DFT results

crystal	space group	functional	remark	result
K2RbBiF6	R3	DD-RSH-CAM	-	calculated E_g (direct) 9.400 eV
orthorhombic ordered Cs0.5Rb0.5O	C2221, #20	LDA	doubtful: it includes the strain energy of another functional's geometry	alloy formation enthalpy from the Cmce parent compounds CsO and RbO 5.670 meV atom⁻¹
orthorhombic Ti2WSi6	C222, #21	r²SCAN	-	near-Fermi-level density of states (DOS, window half-width ≈ 0.2 eV) 0.260 states/eV per atom
orthorhombic BeHg3S2Se2	Fmm2, #42	HSE06	-	a-axis length 8.142 Å; unit-cell edge length b 8.238 Å; c 11.44 Å; ρ_calc 7.210 g cm⁻³; nearest-neighbor distance averaged over all atoms 2.323 Å; shortest Be–neighbor distance in the first coordination shell 2.105 Å